Computed values

monoclinic WV2Br12 (space group No. 12) by r²SCAN+U+rVV10 -> hole mass within layers 1.9 m_e, hole density of states mass 1.2 m_e, effective density of valence states at 300 K 3.2e+19 per cm³, distance to the next valence band of its spin 0.26 eV, distance to the valence top of the other spin 0.35 eV
monoclinic EuPbI4 (space group No. 12) by r²SCAN+rVV10 -> hole mass within layers 19 m_e, hole density of states mass 14 m_e, effective density of valence states at 300 K 1.4e+21 per cm³, distance to the next valence band of its spin 0.00 eV, distance to the valence top of the other spin 2.32 eV